Q: What does r2SCAN on r2SCAN+rVV10 geometries give for a surface O atom (bonded to Si, and to Hf of the adsorbate; 0.3 Å below the adsorbate-free surface's top heavy atom) beside the adsorbed product of the step O-Hf(C5H5)2Cl* + H2O → O-Hf(C5H5)2(OH)* + HCl (earlier: HfCp2Cl2 binds at O-H and loses Cl as HCl) on α-cristobalite SiO2(101) with 4.9 single silanols per nm² (coverage 0.61 per nm²) (remark: the product may have lower forms)?
A: The Bader charge of O (ground state) is -1.47 e and the Bader charge of O (with the core hole, counting its charge) is -0.84 e.